Simulation summary

## orthorhombic Al₂GaAu₂ in Cmc2₁
DFT-r2SCAN results
E_f: -0.24 eV per atom

## monoclinic Nb₃TaAs₂Sb₂ in Cm
PET-MAD-S 1.6 (machine-learned potential) results
E_f: -0.44 eV per atom

## triclinic Au₃AgO₄ in P-1, P-1 order with 46% unlike pairs
SevenNet-0 (machine-learned potential) results
E_f: -0.09 eV per atom

## orthorhombic HfLiScSe₄ in Imma
MACE-MPA-0+D3(BJ) (machine-learned potential) results
E_f: -1.51 eV per atom

## orthorhombic Pd₂Ru₃Sc₆ in Immm
DFT (LDA) results
E_f: -0.64 eV per atom

## CdHfRh4Zn2 in P4/mmm
PET-MAD-S 1.6 (machine-learned potential) results
E_f: -0.61 eV per atom

## tetragonal Ag₅ZrSc₄ in P4/mmm
r²SCAN+D3(BJ) results
E_f: -0.22 eV per atom

## monoclinic MnCrSe₄ in C2/m
r²SCAN+rVV10 results
E_f: -0.70 eV per atom

## DyLi2Pb in Fm-3m
DFT-r2SCAN results
E_f: -0.45 eV per atom

## monoclinic C₂H₉N₄O₄Bi in Cc
r²SCAN+D3(BJ) results
E_f: -0.63 eV per atom

## orthorhombic Cu₅Au₂Ni in Pmmm
PET-OMat-S (machine-learned potential) results
E_f: 0.02 eV per atom

## tetragonal Y₂ZnGeN₄ in I-42m
DFT (LDA) results
E_f: -1.15 eV per atom